Computed values

amorphous 2:1:1 indium-gallium-zinc oxide, Zn atom (bonded to 4 O at 1.91 to 2.21 Å), melt-quench model no. 5, without defects / HSE06 on r2SCAN geometries (remark: such values missed their lab check; a learned potential made the glass) / C_Q(⁶⁷Zn) 30.8 MHz
O atom loss from gaseous ClO2F to form ClOF / PBE0-D3(BJ)//ωB97X-D3(BJ) (remark: not checked against measurements) / 0 K bond dissociation energy 3.13 eV
zinc blende AsGa (F-43m, no. 216), Ba_Ga defect, defect charge -1, Ba in a relaxed off-site position, scattering by free carriers excluded, 1e20 defects per cm³ / PBEsol (partly with r2SCAN force constants) + T-matrix and Boltzmann transport (remark: the same calculation in r2SCAN missed its lab check on dopants that give free carriers; from a small supercell, whose images affect the defect strongly; rough, as an atom is too loosely held to be harmonic) / mean inverse phonon lifetime at 0.5 THz from the defect mass difference alone 0.014 ns⁻¹ / mean inverse phonon lifetime at 1 THz from the defect mass difference alone 0.35 ns⁻¹ / mean inverse phonon lifetime at 1.5 THz from the defect mass difference alone 6.6 ns⁻¹ / mean inverse phonon lifetime at 2 THz from the defect mass difference alone 27 ns⁻¹ / mean inverse phonon lifetime at 3 THz from the defect mass difference alone 14 ns⁻¹ / mean inverse phonon lifetime at 4 THz from the defect mass difference alone 5.3 ns⁻¹
amorphous 1:1:2 indium-gallium-zinc oxide, O atom (of a hydroxyl; neighbours Zn at 1.92 Å (which has 4 O), Zn at 2.01 Å (4 O), In at 2.45 Å (6 O); H at 0.988 Å; 0.99 Å from the defect) at interstitial H (charge +1; as a hydroxyl; nearest metals Zn at 2.3 Å, Zn at 2.5 Å, Ga at 2.5 Å, In at 2.9 Å and Ga at 3.0 Å) / LAK on r2SCAN geometries (remark: such values missed their lab check; a learned potential made the glass) / electric quadrupole coupling constant C_Q of the O-17 nucleus -4.82 MHz / asymmetry parameter η of the electric field gradient tensor 0.52
Pd2Si (P-62m), free-standing 0.47 nm diameter [2-1-10] nanowire, 8 atoms per repeat, as Pd5Si3, in a competing spin state with moments of up to 0.09 μB that sum to 0.48 μB / PBEsol on rescaled r2SCAN geometries (remark: partly reconstructed from the ideal cut; functionals differ widely on its moments) / energy per 8-atom cell relative to the nonmagnetic state 0.002 eV
Al on Ti's site in a stack of orthorhombic Hf0.5Zr0.5O2 between TiN(111) electrodes, in the electrode's outer plane at interface 1, at a site bonded to 3 N + 1 O + 1 Zr, 6.3×10¹³ per cm² / LAK (remark: one site in one model; includes another atom's leaving its site; unstable Bader basins) / Q_Bader(Al) 0.14 e
amorphous Al2O3 with 7.2 OH per nm², reaction O-[C2H6ClSi]* + MoCl5 → O-MoCl4* + [C2H6ClSi]Cl at a full inhibitor layer of dichlorodimethylsilane (bound by SiMe2Cl2 + H* → SiC2H6Cl* + HCl; 3.6 per nm²), less one molecule per cell,, 1.11 nm² cell / optB88-vdW//r2SCAN+rVV10 (remark: not checked against measurements; an unconfirmed saddle; one patch of a glass that a learned potential made; the slab has a lower form) / transition-state energy referenced to the reactants at infinite separation 0.58 eV / activation barrier relative to the adsorbed state 1.46 eV
Al7BN8 (Cm, no. 8), La_B defect, atomically ordered alloy / r2SCAN with HSE06 band edges + a polaron self-interaction correction (remark: less sure for a partly filled d or f shell; the host's gap may be too narrow; the carriers may be the host's own) / donor level (1+/0) above Ev 0.50 eV / donor level (1+/0) below Ec 4.59 eV
gas-phase dissociative electron attachment e⁻ + SnH2(tBu) → SnH2 + tBu⁻ / B2GP-PLYP-D3(BJ)//ωB97X-D3(BJ) (remark: not checked against measurements) / reaction threshold energy from thermochemistry at 0 K 1.50 eV
clean m-HfO2(-111), ligand transfer O* + BF3 → O-BF2* + F*, which hands F to a top Hf atom (originally bonded to 6 O), 1.31 nm² surface cell / r2SCAN+rVV10 (remark: not checked against measurements; the ligand ends on another atom) / energy of reaction at the most stable site found, referenced to the separated reactants -2.37 eV
gas-phase reaction CoHF → Co + HF / r2SCAN-D4//PBE0-D3(BJ) (remark: not checked against measurements) / heat of reaction at 298 K (ΔH, negative if exothermic) 181.5 kJ/mol
B2H6 on 4H-SiC(0001) terminated by one H atom per surface Si atom, not dissociated, surface concentration 1.02E14 cm-2 / rev-vdW-DF2//r2SCAN+rVV10 (remark: not checked against measurements) / adsorption energy (negative if bound) -0.17 eV
gaseous PbMe4, name: tetramethyllead / r2SCAN-D4//ωB97X-D3(BJ) (remark: not checked against measurements) / ionization energy without geometry relaxation 8.67 eV / adiabatic ionization energy 7.89 eV
Sn(NMe2)4 adsorbed on β-Si3N4(0001) with 6.0 OH and 6.0 NH per nm², coverage 0.67 per nm², intact / r2SCAN+rVV10 (remark: the surface is metastable, as it has a lower form) / slab deformation energy 0.61 eV / adsorbate strain energy (distortion/interaction analysis) 0.25 eV / interaction energy between the distorted adsorbate and distorted surface -2.14 eV / Ec^nl contribution to E_ads -0.61 eV
amorphous-phase Cu65C35, generated by melt quenching / PBEsol (remark: some light atoms bonded to each other; not fully relaxed; a learned potential made the glass) / mass density 6.74 g cm⁻³
Si–Si scission in Si(SiH3)(OH)2-SiH3 (Si cluster model) by HO2⁻ in water without O–O scission, 3 additional explicit H₂O, etchant at 1 mol L⁻¹, associative reaction path / PBE0-D3(BJ)/SMD//B3LYP-D4 (remark: this method missed its lab check) / ΔG of the reactant complex vs. separated reactants (25 °C) -18.9 kJ/mol / Gibbs free energy of the first transition state (Si-O bond formation) relative to the separated reactants at 25 °C 18.8 kJ/mol / ΔGIM relative to the sum of the isolated reactants (adduct intermediate, T = 25 °C) -2.1 kJ/mol / Gibbs free energy of TS2 (Si–Si cleavage and H transfer) relative to the separated reactants at 25 °C 20.7 kJ/mol / G_rel of the product complex (25 °C, reference: infinitely separated reactants) -89.7 kJ/mol